Computed values

| crystal | symmetry | case | method | remark | result | measured |
|---|---|---|---|---|---|---|
| Cu₂InAlSeS₃ | P1, #1 | - | PET-OMAD-S+D3(BJ) (machine-learned potential) | - | lowest zone-centre optic mode frequency (negative when imaginary) 59.23 cm^-1 | - |
| TaRuRhGa | F-43m, #216 | - | DFT-LDA | - | lowest zone-centre optic mode frequency (negative when imaginary) 155.0 cm^-1 | - |
| Sr3Ga2SnSi | Imm2 | - | PET-OMAD-S (machine-learned potential) | - | lowest zone-centre optic mode frequency (negative when imaginary) 48.08 cm^-1 | - |
| VNiGa₂ | P4/mmm, #123 | - | PET-OMat-S (machine-learned potential) | - | lowest zone-centre optic mode frequency (negative when imaginary) 130.6 cm^-1 | - |
| YAgO | P4/nmm, #129 | in the LaAgO lattice | DFT (PBEsol) | - | lowest zone-centre optic mode frequency (negative when imaginary) 17.43 cm^-1 | - |
| 21R-SiC | R3m, #160 | uniaxial strain ∥ [1-100]: +3.6% | DFT (PBEsol) | - | lowest zone-centre optic mode frequency (negative when imaginary) 120.5 cm^-1; average high-frequency dielectric constant 7.265; direction-averaged n(0) 2.695 | unstrained SiC (wurtzite, P63mc): refractive index 2.648 (at 589.5 nm); unstrained SiC (α): electronic permittivity 6.7 (from n squared) |
| L12 Fe₃Pt | - | +1.2% biaxial strain parallel to (110) | HSE06 hybrid DFT | - | lowest zone-centre optic mode frequency (negative when imaginary) 86.00 cm^-1 | - |
| SnZrGe₂O₇ | C2, #5 | - | MACE-MPA-0 (machine-learned potential) | - | lowest zone-centre optic mode frequency (negative when imaginary) -39.03 cm^-1 | - |
| In₃Ga₂P₄As | Imm2, #44 | - | r2SCAN meta-GGA | - | lowest zone-centre optic mode frequency (negative when imaginary) 52.76 cm^-1 | - |
| K₂Pd₃Se₄ | Fmmm, #69 | - | SevenNet-l3i5 (machine-learned potential) | - | lowest zone-centre optic mode frequency (negative when imaginary) 28.29 cm^-1 | - |
| FeGa₂Si | P6₃/mmc, #194 | in the FeAl₂Si lattice | PET-OMat-S (machine-learned potential) | - | lowest zone-centre optic mode frequency (negative when imaginary) 93.11 cm^-1 | - |
| CsScGeBr₆ | P312, #149 | [11-20], [0001] shear strain component = +4.5% | r2SCAN meta-GGA | - | lowest zone-centre optic mode frequency (negative when imaginary) 20.62 cm^-1; average high-frequency dielectric constant 3.358; direction-averaged n(0) 1.833 | - |
| MnIr8 | I4/mmm | - | DFT (PBEsol) | - | lowest zone-centre optic mode frequency (negative when imaginary) 111.8 cm^-1 | - |
| Y₂GeS | R-3m, #166 | - | PET-OMAD-S (machine-learned potential) | - | lowest zone-centre optic mode frequency (negative when imaginary) 137.3 cm^-1 | - |
| CaPtAs₂O₈ | C2/m, #12 | +2% biaxial strain parallel to (001) | r2SCAN meta-GGA | - | lowest zone-centre optic mode frequency (negative when imaginary) 75.56 cm^-1; average high-frequency dielectric constant 3.991; direction-averaged n(0) 1.998 | - |
| GaAl₂N₃ | P6₃mc, #186 | - | DFT (PBEsol) | - | lowest zone-centre optic mode frequency (negative when imaginary) 87.90 cm^-1; orientation-averaged phonon thermal conductivity at 300 K 148.2 W/m·K; lattice thermal conductivity perpendicular to the c axis at 300 K 178.2 W/m·K; c-axis phonon thermal conductivity κ_ph at T = 300 K 88.23 W/m·K; directionally averaged lattice thermal conductivity at 300 K without isotope scattering 155.0 W/m·K | - |
| Cu₂PbSeTe₂ | Cmc2₁, #36 | - | PET-OMat-S (machine-learned potential) | - | lowest zone-centre optic mode frequency (negative when imaginary) 23.85 cm^-1 | - |
| InSn | P4/mmm, #123 | uniaxial strain ∥ [100]: +1% | optPBE-vdW | doubtful: the k-mesh, or the interpolation on it, may be too coarse | lowest zone-centre optic mode frequency (negative when imaginary) 22.94 cm^-1 | - |
| PbGaAlS₄ | P4/nbm, #125 | - | HSE06 hybrid DFT | - | lowest zone-centre optic mode frequency (negative when imaginary) 19.23 cm^-1 | - |
| TiO₂ (anatase) | - | - | rVV10 | - | lowest zone-centre optic mode frequency (negative when imaginary) 123.2 cm^-1 | - |
| Ti₃ZnCo₂ | P4/mmm, #123 | - | r2SCAN meta-GGA | - | lowest zone-centre optic mode frequency (negative when imaginary) 88.64 cm^-1 | - |
| NaHgSbO₄ | I-4, #82 | - | HSE12s | doubtful: it relaxed to a cell whose proportions differ from the given one's by over 8% | lowest zone-centre optic mode frequency (negative when imaginary) 43.69 cm^-1 | - |
| LaCuGa₂ | R-3m, #166 | - | r2SCAN meta-GGA | - | lowest zone-centre optic mode frequency (negative when imaginary) 93.69 cm^-1; basal-plane ρ_e-ph at 300 K 19.41 μΩ cm; e-ph resistivity at 300 K (I ∥ c) 43.16 μΩ cm; λ_e-ph 0.408; electron mean free path (EMFP) at 300 K 7.030 nm | - |
| AgSnSb | F-43m, #216 | under uniaxial strain of +2.25% in the [001] direction, other dimensions fixed | DFT-LDA | - | lowest zone-centre optic mode frequency (negative when imaginary) 60.08 cm^-1 | - |